First-principles data

formula & space group & system & method & remark & result \\
\hline
niobium digermanide & Pnma, #62 & - & r2SCAN meta-GGA & - & DOS near E$_{F}$ (about ±0.4 eV) 0.510 states/eV per atom \\
GaB$_{5}$N$_{5}$P & P3m1, #156 & - & r²SCAN+rVV10 & - & DOS near E$_{F}$ (about ±0.4 eV) 0.246 states/eV per atom \\
TaNb$_{3}$Co$_{8}$ & P$\bar{4}$m2, #115 & biaxially strained by -3% in the (001) plane & DFT-LDA & - & DOS near E$_{F}$ (about ±0.4 eV) 1.385 states/eV per atom; elastic strain energy 31.29 meV per atom; avg. in-plane stress (+ = tension) -14.31 GPa \\
HfTi2VO8 & Cmmm & -1.6% biaxial strain in the (010) plane & DFT-LDA & doubtful: the average over energy may be far from the value at the Fermi level itself, and can even change the other way & DOS near E$_{F}$ (about ±0.4 eV) 0.290 states/eV per atom; DOS spin polarization near E$_{F}$ 71.92 % \\
Ta2Re2SeTe7 & P3m1 & at 4.5 GPa & optB88-vdW & - & DOS near E$_{F}$ (about ±0.4 eV) 0.709 states/eV per atom \\
VSi$_{3}$C$_{4}$ & P3m1, #156 & - & DFT (PBE) & - & DOS near E$_{F}$ (about ±0.4 eV) 0.187 states/eV per atom \\
VWO$_{5}$ & Pmm2, #25 & - & DFT (PBE) & - & DOS near E$_{F}$ (about ±0.4 eV) 0.243 states/eV per atom; DOS spin polarization near E$_{F}$ 22.43 %; highest spin moment of any atom 0.567 μB \\
WMoAsP & Pmm2 & +1.5% uniaxial strain along [010] & DFT (PBE) & - & DOS near E$_{F}$ (about ±0.4 eV) 0.483 states/eV per atom; elastic strain energy 2.970 meV per atom; applied uniaxial stress (σ > 0 for tension) 3.996 GPa \\
Y3Ni6Si2 & Im-3m & +1.2% uniaxial strain along [111] & DFT (PBEsol) & doubtful: the average over energy may be far from the value at the Fermi level itself, and can even change the other way & DOS near E$_{F}$ (about ±0.4 eV) 0.783 states/eV per atom \\
diruthenium phosphide & Pnma, #62 & biaxially strained by +1% in the (001) plane, cell otherwise fixed & DFT (PBEsol) & - & DOS near E$_{F}$ (about ±0.4 eV) 0.917 states/eV per atom; elastic strain energy 4.643 meV per atom; avg. in-plane stress (+ = tension) 5.643 GPa \\
Nb$_{3}$VO$_{8}$ & Cmmm, #65 & - & DFT (PBEsol) & - & DOS near E$_{F}$ (about ±0.4 eV) 0.471 states/eV per atom; DOS spin polarization near E$_{F}$ 28.50 %; highest spin moment of any atom 1.838 μB \\
BaLa2Cu2O6 & I4/mmm & on the lattice of SrLa2Cu2O6 & PBE+D3 & - & DOS near E$_{F}$ (about ±0.4 eV) 0.194 states/eV per atom \\
Zr3Nb2Al3 & P63/mcm & - & DFT (PBE) & - & DOS near E$_{F}$ (about ±0.4 eV) 0.771 states/eV per atom \\
TiMn$_{6}$Al$_{3}$As$_{3}$ & P$\bar{6}$m2, #187 & - & TPSS & - & DOS near E$_{F}$ (about ±0.4 eV) 0.596 states/eV per atom; DOS spin polarization near E$_{F}$ 6.20 %; highest spin moment of any atom 2.076 μB \\
RuRhCo$_{2}$Al$_{4}$ & Pmm2, #25 & +1.5% axial strain in the [001] direction & DFT (PBEsol) & - & DOS near E$_{F}$ (about ±0.4 eV) 0.406 states/eV per atom; elastic strain energy 2.561 meV per atom; applied uniaxial stress (σ > 0 for tension) 4.628 GPa \\
TaNbC$_{2}$ & P$\bar{6}$, #174 & - & rSCAN & - & DOS near E$_{F}$ (about ±0.4 eV) 0.463 states/eV per atom \\